DFT results

formula & symmetry & system & functional & remark & result & measured \\
\hline
stannite Ag2ZnSnS4 & - & - & G0W0 from r²SCAN (with r²SCAN's spin-orbit coupling added) & - & calculated minimum direct gap minus fundamental gap from G0W0 with spin-orbit coupling 0.00 eV & - \\
tetragonal ordered ZnSe0.8S0.2 & #119 & - & r2SCAN meta-GGA & - & optical dielectric constant calculated with r2SCAN 6.21 & - \\
hexagonal ordered Hf0.5Zr0.5(10-11) surface & #187 & - & r2SCAN meta-GGA & on the Zr side of (10−11), next to Hf and Zr & dissociative chemisorption energy of H2 with fragments on neighbouring sites at the r²SCAN level -1.72 eV & - \\
hexagonal Ca2 Ni6 P3(10-10) surface & #189 & spin-unpolarized & r2SCAN meta-GGA & - & specific surface energy 0.9 J/m^2 & - \\
chalcopyrite CdGeP2(116) surface & - & - & r²SCAN+rVV10 & - & specific surface energy 0.9 J/m^2 & - \\
monoclinic NaNiO2 & - & - & a learned potential, on slabs that it relaxed and DFT didn't & - & Wulff-averaged surface energy from slabs optimized by a machine learning interatomic potential without DFT relaxation 0.74 J/m^2; area fraction of the dominant facet family in the Wulff shape (MLIP-relaxed slabs, no DFT relaxation) 53 %; equilibrium morphology flatness from MLFF-optimised slabs without DFT re-optimisation 1.5; Wulff shape elongation (MLIP-relaxed slabs, no DFT relaxation) 1.08; Wulff shape sphericity (MLIP-relaxed slabs, no DFT relaxation) 0.80 & - \\
La3GaO6 & Cmc21 & - & r2SCAN meta-GGA & - & optical dielectric constant calculated with r2SCAN 4.03 & - \\
tetragonal Sb1 Sn1 Tl2(001) surface & #99 & - & r2SCAN meta-GGA & - & specific surface energy 0.2 J/m^2 & - \\
zinc-blende CdSe & #216 & - & DD-RSH-CAM with spin-orbit coupling & - & calculated band gap Eg 1.9 eV & band gap = 1.7 eV (zincblende, 300 K) \\
monoclinic C1 Ta1 Zr1(201) surface & #12 & - & r2SCAN meta-GGA & - & WF 3.8 eV & - \\
antipolar orthorhombic HfO2 & - & - & r2SCAN meta-GGA & - & optical dielectric constant calculated with r2SCAN 4.73 & HfO2 (phase not stated): electronic permittivity = 4 (refractive index squared) \\
SrTeO4 & Pbcn & - & PBE0 & - & calculated band gap Eg 5.2 eV & - \\
RbNaO & P4/nmm & - & r2SCAN meta-GGA & - & net spin moment 0.0 μB per atom & - \\
Ga4V2O9 & C2/m & - & r²SCAN+U & - & formation energy from the elements -2.3 eV per atom & - \\
orthorhombic B1 N2 Zr4(110) surface & #65 & - & r2SCAN meta-GGA & - & WF 4.5 eV & - \\
orthorhombic Ba1 Cd24 Mg7 Te32 & #42 & - & HSEsol & - & formation energy from the elements -0.7 eV per atom & - \\